DFT results

CdI2-type NiO2, +3.6% shear deformation between [1-100] and [0001] by rVV10 (remark: doubtful: it relaxed to a cell whose proportions differ from the given one's by over 8%) -> lowest q = 0 optical phonon frequency ν_opt (minus sign if imaginary) 470.9 cm-1
Ni2ZrGe2 in I4/mmm by DFT (PBEsol) -> atomic volume 14.4 A^3/atom